Within r²SCAN+rVV10, orthorhombic KNa2Sn2Br7 (potassium sodium tin bromide) (Imm2) is found to have an electron mass (along a) of 0.12 m_e, an electron mass (along c) of 0.39 m_e and an electron mass (along b) of 5.3 m_e.
monoclinic Cs2Ba2TeO6 (C2/m) was studied in r²SCAN, where its electron mass (at 11° from [101]) equals 0.45 m_e, its electron mass (along b) equals 0.54 m_e and its electron mass (at 6° from [10−1]) equals 0.63 m_e.